As on the Ga site (AsGa) in cubic GaAs (charge 0, atom: As with 4 As at 2.57 to 2.61 Å, part of the defect) was studied in PBEsol ΔSCF on r2SCAN geometries (remark: such values missed their lab check; one k-point can split like atoms by about 0.3 eV; less sure, as charge may have moved towards the hole), where its core-level As 3d binding-energy shift (relative to the perfect crystal) equals 0.66 eV.